formula & space group & method & formation energy [eV atom⁻¹] \\
\hline
CoGa8Lu2 & P4/mmm, tetragonal & PBEsol & -0.51 \\